Computed values

Br diffusing interstitially in baddeleyite-type HfO2 (path: the lowest for long-range travel within one plane, charge +1) was studied in r²SCAN (remark: a rival form or path lies close; not checked against measurements), where its migration energy Em at ΔV/V0 = -1.5% (hydrostatic) equals 1.763 eV, its migration energy Em at ΔV/V0 = +1.5% (hydrostatic) equals 1.623 eV, its migration barrier Em (ε_biaxial = -2%, (001) plane) equals 2.170 eV, its Em under [100] uniaxial stress at -1% strain equals 1.701 eV and its Em under [100] uniaxial stress at +1% strain equals 1.704 eV. Within r²SCAN, H diffusing interstitially in hexagonal La2O3 in P-3m1 (path: the lowest for long-range travel within one plane, charge +1) (remark: a rival form or path lies close; not checked against measurements) is found to have a migration energy Em at ΔV/V0 = -1.5% (hydrostatic) of 0.458 eV, a migration energy Em at ΔV/V0 = +1.5% (hydrostatic) of 0.475 eV, a migration barrier Em (ε_biaxial = -2%, (001) plane) of 0.201 eV, an Em under [100] uniaxial stress at -1% strain (most favourable orientation) of 0.439 eV and an Em under [100] uniaxial stress at +1% strain (most favourable orientation) of 0.511 eV. W diffusing interstitially in 3C-SiC in F-43m (path: the lowest for long-range travel, charge +1) was studied in r²SCAN (remark: not checked against measurements), where its migration energy Em at ΔV/V0 = -1.5% (hydrostatic) equals 1.335 eV, its migration energy Em at ΔV/V0 = +1.5% (hydrostatic) equals 1.444 eV, its minimum hopping barrier among orientations at ε_biaxial = -2% in the (001) plane equals 1.334 eV, its minimum hopping barrier among orientations at ε_biaxial = +2% in the (001) plane equals 1.512 eV, its Em under [110] uniaxial stress at -1% strain (most favourable orientation) equals 1.445 eV and its Em under [110] uniaxial stress at +1% strain (most favourable orientation) equals 1.404 eV. Pt migration by the vacancy mechanism in hcp Ru in P63/mmc (path: the lowest for long-range travel within one plane, on Ru's site, paired with a vacancy of Ru) was studied in GGA-PBEsol (remark: a rival form or path lies close; this method missed its lab check), where its migration energy Em at ΔV/V0 = -1.5% (hydrostatic) equals 2.639 eV, its migration energy Em at ΔV/V0 = +1.5% (hydrostatic) equals 2.463 eV, its migration barrier Em (ε_biaxial = -2%, (001) plane) equals 2.672 eV, its migration barrier Em (ε_biaxial = +2%, (001) plane) equals 2.363 eV, its Em under [100] uniaxial stress at -1% strain (most favourable orientation) equals 2.517 eV and its Em under [100] uniaxial stress at +1% strain (most favourable orientation) equals 2.489 eV.